Simulation summary

* BaLaMnNbO6 (space group #1): AM05 (remark: not the ground state) largest spin moment on one atom 4.362 μB
* MoNTa (space group #129): r2SCAN+rVV10 density of states within about 0.4 eV of the Fermi level 0.263 states/eV per atom
* Ge3Hf3Ta2 (space group #193), neutral Ta vacancy (V_Ta), periodic cell with 32 atoms: rev-vdW-DF2 density of states within about 0.4 eV of the Fermi level 0.501 states/eV per atom
* (100) AlPd2Sr surface (space group #59), t_film = 8.6 Å: DFT (LDA) density of states within about 0.2 eV of the Fermi level 0.438 states/eV per atom
* GaAlBi2 (space group I-42d): DFT-PBEsol shear modulus (Hill average) 21.28 GPa, Young's modulus (Hill average) 54.72 GPa, elastic constant C11 62.36 GPa, elastic constant C12 32.51 GPa, elastic constant C13 32.75 GPa, elastic constant C33 61.76 GPa
* Sr3Zn2Sn4 (space group C2/m), Sb substituting for Sn (3-fold site), 1 in 12: BEEF-vdW density of states within about 0.4 eV of the Fermi level 0.299 states/eV per atom
* MgHgTe2 (space group P3m1), (11-20) surface, 4.6 Å film: TM ionization energy 5.63 eV
* Al2AsGaInP2Sb (space group #8): PBEsol+D3(BJ) (remark: doubtful: it includes the strain energy of another functional's geometry) energy of mixing from InGaAl2P2Sb2 and InGaAl2P2As2 in the Cm structure 15.99 meV/atom
* (11-20) Cd3HgS2Te2 surface (space group #156), t_film = 4.4 Å: DFT-r2SCAN surface energy 0.19 J/m2
* silicon disulfide (SiS2) (space group #14): r2SCAN+D3(BJ) lattice constant a 6.192 Å, lattice constant b 7.800 Å, lattice constant c 5.840 Å, β of the conventional cell 103.9 °
* YPd2Ga (space group Pnma), (100) surface, 3.6 Å film: DFT-r2SCAN mean distance to the nearest neighbour 2.592 Å, distance between the film's outermost nuclei 2.237 Å, shortest distance between two atoms 2.519 Å
* Ag4LaZn (space group #216), Ni incorporated on the Ag sublattice (Ni_Ag), 1 out of 16: r2SCAN+rVV10 density of states within about 0.4 eV of the Fermi level 0.474 states/eV per atom
* Ga4In2S3Te3, Sb incorporated on the Te sublattice (Sb_Te) (next to 1 Ga and 2 In) in a sheet, with 11.1% antimony: r2SCAN+D3(BJ) (remark: doubtful) work function 5.44 eV
* (100) Sn2SrZn2 surface (space group #11), t_film = 18.7 Å: HSEsol (remark: doubtful: it includes the strain energy of another functional's geometry) surface energy 0.68 J/m2
* IrLa (space group #194), Ba incorporated on the La sublattice (Ba_La), 1 out of 16: DFT-r2SCAN density of states within about 0.4 eV of the Fermi level 0.419 states/eV per atom
* Al2InN7Sc4 (space group #8), neutral Sc vacancy (V_Sc) (site 4 of 4), periodic cell with 42 atoms: DFT-HSE06 calculated widest gap near the Fermi level 1.520 eV, calculated gap between filled and empty levels 0.000 eV, largest spin moment on one atom 0.591 μB